Crystal; Space group; Theory; Result
La5NiSn2; Pbam; r²SCAN; "n(Sn 5s) per atom summed over filled states 1.4; centroid of the occupied Sn 5s PDOS (EF = 0) -6.89 eV; n(Sn 5p) per atom summed over filled states 3.0; centroid of the occupied Sn 5p PDOS (EF = 0) -1.52 eV"
orthorhombic Bi2 Sb1 Zr3; #63; r2SCAN+rVV10; "n(Zr 4d) per atom summed over filled states 3.1; centroid of the occupied Zr 4d PDOS (EF = 0) -1.71 eV; n(Bi 6s) per atom summed over filled states 1.7; centroid of the occupied Bi 6s PDOS (EF = 0) -11.07 eV; n(Bi 6p) per atom summed over filled states 3.4; centroid of the occupied Bi 6p PDOS (EF = 0) -2.83 eV"
tetragonal Ba1 Cl2 Hg2 O2; #127; r²SCAN; "n(Ba 5p) per atom summed over filled states 5.9; normalized first moment of the occupied Ba 5p projected density of states about the VBM -10.72 eV; n(Hg 5d) per atom summed over filled states 9.8; normalized first moment of the occupied Hg 5d projected density of states about the VBM -5.36 eV; n(O 2p) per atom summed over filled states 5.2; normalized first moment of the occupied O 2p projected density of states about the VBM -2.11 eV"
rhombohedral B2 S4 Sr1; #148; r²SCAN; "n(B 2p) per atom summed over filled states 2.3; n(S 3p) per atom summed over filled states 4.6; normalized first moment of the occupied S 3p projected density of states about the VBM -2.03 eV"
monoclinic Ba2 Cu2 Mg3; #12; r²SCAN; "n(Ba 5p) per atom summed over filled states 6.0; centroid of the occupied Ba 5p PDOS (EF = 0) -14.10 eV; n(Cu 3d) per atom summed over filled states 9.9; centroid of the occupied Cu 3d PDOS (EF = 0) -2.88 eV"
orthorhombic Al6 Ga1 Zr1; #65; r²SCAN; "n(Zr 4d) per atom summed over filled states 3.6; centroid of the occupied Zr 4d PDOS (EF = 0) -2.23 eV; n(Ga 4s) per atom summed over filled states 1.1; centroid of the occupied Ga 4s PDOS (EF = 0) -6.30 eV; n(Ga 4p) per atom summed over filled states 2.1; centroid of the occupied Ga 4p PDOS (EF = 0) -4.02 eV"
monoclinic As2 La4 Se1 Si1; #10; r2SCAN+rVV10; "n(La 5d) per atom summed over filled states 2.0; n(La 4f) per atom summed over filled states 0.2; centroid of the occupied La 4f PDOS (EF = 0) -1.53 eV; n(Si 3p) per atom summed over filled states 3.1; centroid of the occupied Si 3p PDOS (EF = 0) -0.84 eV; n(As 4s) per atom summed over filled states 1.5"
orthorhombic Cu1 Hf4 Mn3; #47; r²SCAN; "n(Hf 5d) per atom summed over filled states 3.2; centroid of the occupied Hf 5d PDOS (EF = 0) -2.10 eV; n(Mn 3d) per atom summed over filled states 5.7; centroid of the occupied Mn 3d PDOS (EF = 0) -2.32 eV; n(Cu 3d) per atom summed over filled states 9.6; centroid of the occupied Cu 3d PDOS (EF = 0) -3.48 eV"
orthorhombic B4 Pb1 S7; #31; r²SCAN; "n(Pb 6s) per atom summed over filled states 2.0; normalized first moment of the occupied Pb 6s projected density of states about the VBM -6.88 eV; n(Pb 6p) per atom summed over filled states 1.5; n(B 2p) per atom summed over filled states 2.3; n(S 3p) per atom summed over filled states 4.3; normalized first moment of the occupied S 3p projected density of states about the VBM -3.31 eV"
orthorhombic Au1 O3 Sr2; #71; r²SCAN; "n(Au 5d) per atom summed over filled states 9.2; centroid of the occupied Au 5d PDOS (EF = 0) -5.22 eV; n(O 2p) per atom summed over filled states 5.2; centroid of the occupied O 2p PDOS (EF = 0) -4.11 eV"
BaPtSn2Si; I4mm; r²SCAN; "n(Ba 5p) per atom summed over filled states 6.0; centroid of the occupied Ba 5p PDOS (EF = 0) -13.62 eV; n(Pt 5d) per atom summed over filled states 9.1; centroid of the occupied Pt 5d PDOS (EF = 0) -3.75 eV; n(Sn 5s) per atom summed over filled states 1.6; centroid of the occupied Sn 5s PDOS (EF = 0) -7.21 eV"
tetragonal Ag4 Sb1 Sn1; #99; r²SCAN; "n(Sb 5s) per atom summed over filled states 1.8; centroid of the occupied Sb 5s PDOS (EF = 0) -9.30 eV; n(Sb 5p) per atom summed over filled states 3.7; centroid of the occupied Sb 5p PDOS (EF = 0) -3.03 eV"
hexagonal Ba1 Pd3 Sn2; #183; r²SCAN; "n(Ba 5p) per atom summed over filled states 6.0; centroid of the occupied Ba 5p PDOS (EF = 0) -14.19 eV; n(Pd 4d) per atom summed over filled states 9.4; centroid of the occupied Pd 4d PDOS (EF = 0) -3.40 eV; n(Sn 5s) per atom summed over filled states 1.4; centroid of the occupied Sn 5s PDOS (EF = 0) -8.15 eV"
C13H13Cl2NO; P21; r2SCAN+rVV10; "n(N 2p) per atom summed over filled states 3.2; normalized first moment of the occupied N 2p projected density of states about the VBM -4.41 eV; n(Cl 3p) per atom summed over filled states 5.1; normalized first moment of the occupied Cl 3p projected density of states about the VBM -3.34 eV"
orthorhombic diindium selenide; #63; r2SCAN+rVV10; "n(In 5s) per atom summed over filled states 1.3; centroid of the occupied In 5s PDOS (EF = 0) -4.80 eV; n(In 5p) per atom summed over filled states 1.6; n(Se 4p) per atom summed over filled states 4.5; centroid of the occupied Se 4p PDOS (EF = 0) -3.47 eV"
orthorhombic Hf1 Sb1 Zr1; #62; r²SCAN; "n(Sb 5p) per atom summed over filled states 3.6; centroid of the occupied Sb 5p PDOS (EF = 0) -3.77 eV"
BiScSbO6; P-31c; r²SCAN; "n(Sb 5s) per atom summed over filled states 0.7; centroid of the occupied Sb 5s PDOS (EF = 0) -8.27 eV; n(Sb 5p) per atom summed over filled states 1.0; centroid of the occupied Sb 5p PDOS (EF = 0) -5.03 eV; n(O 2p) per atom summed over filled states 5.0; centroid of the occupied O 2p PDOS (EF = 0) -2.89 eV"
orthorhombic Li2 Pb2 Pd1; #70; r²SCAN; "n(Pd 4d) per atom summed over filled states 9.4; centroid of the occupied Pd 4d PDOS (EF = 0) -2.99 eV; n(Pb 6s) per atom summed over filled states 1.6; centroid of the occupied Pb 6s PDOS (EF = 0) -8.57 eV; n(Pb 6p) per atom summed over filled states 2.8; centroid of the occupied Pb 6p PDOS (EF = 0) -2.22 eV"
monoclinic As4 Ba3 Sn2; #14; r2SCAN+rVV10; "n(Ba 5p) per atom summed over filled states 6.0; normalized first moment of the occupied Ba 5p projected density of states about the VBM -13.09 eV; n(Sn 5s) per atom summed over filled states 1.3; normalized first moment of the occupied Sn 5s projected density of states about the VBM -7.60 eV; n(Sn 5p) per atom summed over filled states 2.4; n(As 4s) per atom summed over filled states 1.7"
trigonal Ce6 S14 Si2 Zn1; #143; r²SCAN; "n(Ce 5d) per atom summed over filled states 1.7; n(Ce 4f) per atom summed over filled states 1.2; normalized first moment of the occupied Ce 4f projected density of states about the VBM -0.29 eV; n(Zn 3d) per atom summed over filled states 10; normalized first moment of the occupied Zn 3d projected density of states about the VBM -7.31 eV; n(Si 3p) per atom summed over filled states 2.1"
TlV2Cl8; C2/m; r2SCAN+U+rVV10; "n(Tl 6s) per atom summed over filled states 2.0; centroid of the occupied Tl 6s PDOS (EF = 0) -4.07 eV; n(Tl 6p) per atom summed over filled states 0.7; n(V 3d) per atom summed over filled states 3.4; centroid of the occupied V 3d PDOS (EF = 0) -2.86 eV; n(Cl 3p) per atom summed over filled states 5.4"
monoclinic C₅H₁₁GdO₈; #11; r2SCAN+rVV10; "n(C 2p) per atom summed over filled states 2.3; normalized first moment of the occupied C 2p projected density of states about the VBM -4.25 eV; n(O 2p) per atom summed over filled states 4.8; normalized first moment of the occupied O 2p projected density of states about the VBM -2.71 eV"
cubic Bi1 Pd1 Yb1; #216; r2SCAN+rVV10; "n(Yb 5d) per atom summed over filled states 1.9; n(Yb 4f) per atom summed over filled states 13.5; centroid of the occupied Yb 4f PDOS (EF = 0) -0.89 eV; n(Pd 4d) per atom summed over filled states 9.4; centroid of the occupied Pd 4d PDOS (EF = 0) -2.92 eV; n(Bi 6s) per atom summed over filled states 1.5"
monoclinic Be2 Br1 Cl3; #8; r2SCAN+rVV10; "n(Br 4p) per atom summed over filled states 5.2; normalized first moment of the occupied Br 4p projected density of states about the VBM -1.15 eV; n(Cl 3p) per atom summed over filled states 5.3; normalized first moment of the occupied Cl 3p projected density of states about the VBM -2.16 eV"